Calculated properties

Sn2Nb2O7 (C2/m); r2SCAN; mean distance from Nb to its 4 nearest neighbours 1.886 Å